Simulation summary

crystal	space group	method	volume [A^3/atom]
VCrB3	Cmcm	PBE	8.0